Computed values

When the reaction Si2H6(g) + H* → Si2H5* + H2(g) (exchange with a surface group; the molecule's Si atom gives one of its own H atoms to the leaving group, and takes the surface's) at a surface Si atom at a step's edge on H-covered Si(001)-2×1 with unrebonded SB steps (4.73 nm² cell) is calculated with transition-state theory on RPBE//r2SCAN+rVV10 (remark: not checked against measurements), the log10 of the number of barrier crossings per second per free site from the gas at 1 Torr, 400 °C is -13.3, the log10 of the number of barrier crossings per second per free site from the gas at 1 Torr, 600 °C is -9.3, the log10 of the number of barrier crossings per second per free site from the gas at 1 Torr, 800 °C is -6.7 and the log10 of the number of barrier crossings per second per free site from the gas at 1 Torr, 1000 °C is -4.9.